orthorhombic TmWC$_{2}$ in Pnma | r²SCAN | E$_{form}$ -0.45 eV atom⁻¹
Rb2PdP2 in Cmcm | r2SCAN+rVV10 | E$_{form}$ -0.62 eV atom⁻¹
monoclinic Al$_{35}$WN$_{36}$ in Cm | r²SCAN | E$_{form}$ -1.54 eV atom⁻¹
Mo32C15F in P2, no spin | r²SCAN | E$_{form}$ -0.11 eV atom⁻¹
cubic In$_{3}$GaBi$_{4}$ in P$\bar{4}$3m | r2SCAN+rVV10 | E$_{form}$ -0.02 eV atom⁻¹
monoclinic Sr$_{3}$Bi$_{2}$Se$_{6}$ in C2/m | r²SCAN | E$_{form}$ -1.46 eV atom⁻¹
Cs4TlBr6 in P4/mnc | r2SCAN+rVV10 | E$_{form}$ -1.67 eV atom⁻¹
orthorhombic KBa$_{2}$As$_{5}$ in Cmc2$_{1}$ | r2SCAN+rVV10 | E$_{form}$ -0.91 eV atom⁻¹
orthorhombic CsNaS$_{3}$ in Cmc2$_{1}$ | r2SCAN+rVV10 | E$_{form}$ -0.91 eV atom⁻¹
orthorhombic SrGaP in Pnma | r²SCAN | E$_{form}$ -0.95 eV atom⁻¹
hexagonal LaAuGe in P6$_{3}$mc | r2SCAN+rVV10 | E$_{form}$ -0.97 eV atom⁻¹
orthorhombic Tl$_{2}$PbSb in Pbcm | r2SCAN+rVV10 | E$_{form}$ 0.01 eV atom⁻¹